[DFT-r2SCAN] rock-salt ScAs (Fm-3m), (001) surface, 16.2 Å film: N(E) within ~0.2 eV of E_F = 0.088 states/eV per atom
[DFT-r2SCAN] ScFeSi (P4/nmm): cell volume per atom = 15.4 Å^3/atom